DFT results

Formula  Symmetry  Case  Theory  Remark  Result
amorphous SiO$_{2}$ with a surface OH concentration of 4.1 × 10¹⁴ cm⁻²  -  etch step (*O)2Si(OH)2 + HCl(g) → (*O)2SiCl(OH) + H2O(g) (HCl replacing OH), initial d(Si–O) = 1.60, 1.63, 1.64, 1.64 Å at one Si site, 1.45 nm² supercell  r²SCAN+rVV10  not checked against measurements; one patch of a glass that a learned potential made; one site of one small amorphous model; the surface is metastable, as it has a lower form  adsorption energy before reaction (negative if bound) -0.33 eV; reaction energy (from the separated reactants to the separated products) 0.32 eV; reaction energy (from the separated reactants to the adsorbed products, before desorption) 0.17 eV; desorption energy of the gaseous product 0.15 eV
H/GaN(0001)  -  reaction AlCl3(g) + H* → AlCl2* + HCl(g) (exchange with a surface group; the molecule's Cl atom bonds to the surface group's H atom, and the rest of the molecule stays on the surface) at a surface Ga atom, H on 3 of every 4 surface atoms, 1.05 nm² slab cell  RPBE//r²SCAN+rVV10  not checked against measurements  adsorption energy before reaction (negative if bound) -0.57 eV; reaction energy (from the separated reactants to the separated products) 0.60 eV; reaction energy (from the separated reactants to the adsorbed products, before desorption) 0.54 eV; desorption energy of the gaseous product 0.06 eV
the reaction Ta(CH3O)3(NH3)* → Ta(CH3OH)(CH3O)2(NH2)* on N-terminated ε-TaN(10-11)  -  -  optB88-vdW//rev-vdW-DF2  the same calculation in rev-vdW-DF2 missed its lab check; the barrier may be too low, as DFT didn't follow the whole path  activation barrier from the adsorbed reactant 1.31 eV
an adatom of Sb on free-standing monolayer 1T-HfSe2  -  -  r²SCAN+rVV10  not checked against measurements  binding energy of the free neutral atom to the sheet (positive if bound) 0.53 eV
a-In–Ga–Zn–O with cation ratio In:Ga:Zn = 4:1:1  -  Zn atom (bonded to 5 O; to 4 O without the defect; 2.82 Å from the defect) at interstitial H (charge +1; as a hydroxyl; nearest metals Zn at 2.2 Å, Zn at 2.3 Å, In at 2.7 Å, In at 2.7 Å and In at 2.8 Å)  r2SCAN meta-GGA  not checked against measurements; a learned potential made the glass; includes a lasting rearrangement of the glass; without the cell's charged background, about 0.2 eV higher per unit of positive charge; with the core hole its sign may differ  initial-state Zn 1s binding-energy shift (relative to its element's mean in the defect-free film) -0.34 eV; initial-state Zn 1s binding-energy shift (relative to the same atom without the defect) -0.08 eV
cubic Y2O3  Ia-3  Sb on Y's site, charge -2, on the Y site with 6 O at 2.25 to 2.33 Å  r2SCAN meta-GGA  such values missed their lab check  initial-state O 1s binding-energy shift from the perfect crystal (one atom 2.1 Å from the defect's centre, the lower in value of 2 sorts there) -0.07 eV; initial-state O 1s binding-energy shift from the perfect crystal (one atom 2.1 Å from the defect's centre, the higher in value of 2 sorts there) 0.01 eV; initial-state O 1s binding-energy shift from the perfect crystal (one atom 2.5 Å from the defect's centre) -0.97 eV; initial-state O 1s binding-energy shift from the perfect crystal (one atom 2.8 Å from the defect's centre) -0.80 eV; initial-state O 1s binding-energy shift from the perfect crystal (one atom 3.1 Å from the defect's centre) -1.00 eV; initial-state O 1s binding-energy shift from the perfect crystal (one atom 3.4 Å from the defect's centre) -1.26 eV
Br⁺ fragment ion production via e⁻ + LaBr$_{3}$ → LaBr$_{2}$ + Br⁺ + 2e⁻ in the gas phase  -  -  PBE0-D3(BJ)//ωB97X-D3(BJ)  not checked against measurements  thermochemical threshold energy at 0 K 16.38 eV
In-doped Si$_{3}$Ge (P-4m2, 6.25% of Ge sites substituted, 7.5×10²⁰ cm⁻³)  -  ordered alloy, periodic neutral dopants on -42m-symmetry sites, pristine r2SCAN cell  r2SCAN meta-GGA  not checked against measurements  mean nearest-neighbor distance of In 2.523 Å; displacement of In from the lattice site 0.00 Å; mean nearest-neighbor distance of the replaced atom in the undoped host 2.396 Å
amorphous Ga-Zn mixed oxide with a molar Ga-to-Zn ratio of 5:1  -  Zn atom (neighbours O at 1.88, 1.89 and 2.03 Å; nearest metal Ga at 3.02 Å; 3.93 Å from the defect) at an O vacancy (charge +1; the missing O was bonded to 3 Ga; nearest metals Ga at 1.6 Å, Ga at 1.7 Å, Ga at 2.6 Å, Ga at 3.3 Å and Ga at 3.4 Å)  LAK on r²SCAN geometries  not checked against measurements; a learned potential made the glass; the structure isn't a minimum in HSE06; the isotropic part lacks core polarization; this form is never the stable one in HSE06  isotropic ⁶⁷Zn hyperfine coupling -5.3 MHz; principal ⁶⁷Zn hyperfine value (smallest in size) -4.6 MHz; principal ⁶⁷Zn hyperfine value (middle in size) -5.0 MHz; principal ⁶⁷Zn hyperfine value (largest in size) -6.3 MHz
alpha-alumina  -  -  r²SCAN + 3- and 4-phonon and isotope scattering  not checked against measurements  mean phonon scattering rate at 300 K (2 THz) 38 ns⁻¹; mean phonon scattering rate at 300 K (3 THz) 80 ns⁻¹; mean phonon scattering rate at 300 K (4 THz) 130 ns⁻¹; mean phonon scattering rate at 300 K (6 THz) 260 ns⁻¹; mean phonon scattering rate at 300 K (8 THz) 360 ns⁻¹; mean phonon scattering rate at 300 K (12 THz) 350 ns⁻¹
loss of I⁺ from gas-phase ScCl$_{2}$I⁺ leaving neutral ScCl$_{2}$  -  -  ωB97M-V//ωB97X-D3(BJ)  not checked against measurements; unsure, as CCSD(T) disagrees; includes a large, rough spin-orbit shift  dissociation energy at 0 K 4.19 eV
a single Mo adatom at an A step (with a square microfacet) of Rh(111)  -  -  transition-state theory on PBEsol  the same calculation in r2SCAN+rVV10 missed its lab check on barriers; the adatom is metastable, as it's lower once it enters or rearranges the surface; the prefactor is assumed, and may be tenfold off  rate per path of descending the step by exchange (25 °C) 6.7e+07 s⁻¹; rate per path of descending the step by exchange (100 °C) 5.9e+08 s⁻¹; rate per path of descending the step by exchange (250 °C) 7.2e+09 s⁻¹; rate per path of descending the step by exchange (400 °C) 2.9e+10 s⁻¹
1,2,4-triazole adsorbed on bare Ru(0001)  -  coverage 0.99 per nm², intact  vdW-DF2  the same calculation in r2SCAN+rVV10 missed its lab check  adsorption energy (negative if bound) -0.26 eV
reaction 54 TiAl(s) + Ti(N(CH3)2)4(g) → 27 TiAl2(s) + 4 Ti2N(s) + 12 TiH2(s) + 8 TiC(s)  -  -  optB88-vdW//rev-vdW-DF2  this method missed its lab check, putting depositions too far uphill  electronic reaction energy -36.47 eV; reaction free energy with each gas at 1 bar (200 °C) -34.77 eV; reaction free energy with each gas at 1 bar (300 °C) -34.00 eV; reaction free energy with each gas at 1 bar (400 °C) -33.28 eV
gas-phase dissociative electron attachment e⁻ + SnMe3Br → SnMe3 + Br⁻  -  -  r²SCAN-D4//ωB97X-D3(BJ)  not checked against measurements  thermochemical threshold energy at 0 K 0.36 eV
B19 MoIr  Pmma, No. 51  -  r2SCAN meta-GGA  not checked against measurements  Fermi surface area summed over both spins 44.7 Å⁻²; mean Fermi velocity 6.81 ×10⁵ m/s; density of states at the Fermi level 0.649 states/(eV atom)